We ran r2SCAN on HSE06 geometries on Ru on Ge's site in diamond-cubic Ge in Fd-3m (at the measured lattice, charge -1, spin 1/2, about C3v symmetry, nucleus: Ge with 4 Ge at 2.44 to 2.45 Å, 6.1 Å from the atom with the most spin, mean of 3 alike) (remark: sensitive to the k-mesh; rough, as it's sensitive to the k-mesh; the isotropic part lacks core polarization) and found that its isotropic hyperfine coupling A_iso of the ⁷³Ge nucleus is -24.1 MHz and its ⁷³Ge dipolar hyperfine constant T (A∥ = a_iso + 2T) is -0.56 MHz.

When Al on Ge's site in α-quartz GeO2 in P3121 (charge +1, spin 1, about C2 symmetry, nucleus: Ge with 4 O at 1.71 to 1.86 Å, 1.86 Å from the atom with the most spin, mean of 2 alike) is calculated with PBEsol on HSE06 geometries (remark: the isotropic part lacks core polarization), the isotropic hyperfine coupling A_iso of the ⁷³Ge nucleus is 5.72 MHz and the ⁷³Ge dipolar hyperfine constant T (A∥ = a_iso + 2T) is 0.14 MHz.

We ran HSE06 on a Pd substitutional on Si (PdSi) in zinc blende SiGe (an ordered alloy, charge +1, spin 1/2, about C3v symmetry, nucleus: Ge with 3 Si at 2.39 to 2.42 Å and 1 Pd at 2.45 Å, 4.06 Å from the atom with the most spin, mean of 3 alike) (remark: sensitive to the k-mesh; rough, as it's sensitive to the k-mesh; the isotropic part lacks core polarization) and found that its isotropic hyperfine coupling A_iso of the ⁷³Ge nucleus is -4.33 MHz and its ⁷³Ge dipolar hyperfine constant T (A∥ = a_iso + 2T) is -1.77 MHz.